DFT results

SnCN2H5IBr2 (space group Pm) was studied in PBEsol+D3 (remark: doubtful: the cell and its end members may not have kept one structure), where its energy relative to the composition-weighted average of SnCN2H5I3 and SnCN2H5Br3 in their Amm2 forms equals 10.74 meV atom⁻¹.